DFT results

[r2SCAN] TaNb4VN6 (Amm2, no. 38): mean distance from V to its 6 nearest neighbours = 2.158 Å